First-principles data

According to detailed balance with unit sticking on rev-vdW-DF2, the SiI(CH₃)₃/Cu(111) adsorption system (remark: this method missed its lab check on binding energies) has a log10 of the desorption rate constant in s⁻¹ (200 °C) of 9.6, a log10 of the desorption rate constant in s⁻¹ (300 °C) of 10.6 and a log10 of the desorption rate constant in s⁻¹ (400 °C) of 11.4.
According to r²SCAN+rVV10, a shorted PbTiO₃ FeCAP (P4mm phase, (001) orientation) with SrO-terminated SrRuO₃(001) on both sides (13 cation planes thick, ending in TiO2, cubic perovskite SrRuO3 strained to fit the film, abrupt single-domain model, polarity named as it started) (remark: not checked against measurements; the film lost most of its polarization as it relaxed) has an out-of-plane zero-field polarization of the structure in the film's middle of 19.1 μC/cm² and an out-of-plane strain in the film's middle (relative to the bulk at the same in-plane lattice) of -5.1 %.
At the r²SCAN ΔSCF level, an O atom (neighbours Zn at 1.92 Å (which has 5 O), Zn at 1.93 Å (4 O), Zn at 1.95 Å (4 O), Zn at 2.06 Å (5 O)) in amorphous In-Zn oxide (In:Zn = 1:5) (defect-free, quenched sample 1) (remark: not checked against measurements; a learned potential made the glass) shows a core-level O 1s binding-energy shift (relative to its element's mean in the defect-free film) of -0.52 eV.
At the rev-vdW-DF2 level, SiHN(C(CH3)(NCH3))(CH3) adsorbed on Si-terminated CoSi2(111) (remark: this method missed its lab check) shows a formation energy (against CH4(g), NH3(g), SiH4(g) and H2(g)) of 2.30 eV.